Compound, System, Functional, Zero phonon line (electron capture at charge +1) [eV], Relaxation energy (electron capture at charge +1) [eV], Mean phonon energy (electron capture at charge +1) [meV], Classical barrier to nonradiative capture (electron capture at charge +1) [eV], Emission peak if radiative (electron capture at charge +1) [eV], Emission width at 300 K (electron capture at charge +1) [eV]
zircon-type CaCrO4, Mn_Ca, r²SCAN with HSE06 band edges, 1.86, 1.11, 48, 0.13, 0.75, 0.64